Simulation summary

Within r²SCAN+rVV10 shifted to the HSE06 gap, orthorhombic TlGaCl4 in Pnma is found to have an onset of direct absorption at 1 per μm of 5.58 eV, a theoretical onset above band gap of 0.16 eV, an onset of direct absorption at 10 per μm of 5.89 eV, a direct absorption at 589 nm of 0.00 per μm and an efficiency of an ideal solar cell 0.5 μm thick by direct absorption of 0.0 %.
AgNO3 in Pbca was studied in r²SCAN shifted to the HSE06 gap, where its onset of direct absorption at 1 per μm equals 4.15 eV, its theoretical onset above band gap equals 0.36 eV, its onset of direct absorption at 10 per μm equals 4.63 eV, its direct absorption at 589 nm equals 0.00 per μm and its efficiency of an ideal solar cell 0.5 μm thick by direct absorption equals 0.0 %.
Within r²SCAN shifted to the HSE06 gap, K2AlF5 in P4/mmm is found to have an onset of direct absorption at 1 per μm of 9.19 eV, a theoretical onset above band gap of 0.53 eV, an onset of direct absorption at 10 per μm of 10.67 eV, a direct absorption at 589 nm of 0.00 per μm and an efficiency of an ideal solar cell 0.5 μm thick by direct absorption of 0.0 %.
orthorhombic NbO2F in Amm2 was studied in r²SCAN shifted to the HSE06 gap, where its onset of direct absorption at 1 per μm equals 3.76 eV, its theoretical onset above band gap equals 0.59 eV, its onset of direct absorption at 10 per μm equals 3.83 eV, its direct absorption at 589 nm equals 0.00 per μm and its efficiency of an ideal solar cell 0.5 μm thick by direct absorption equals 0.4 %.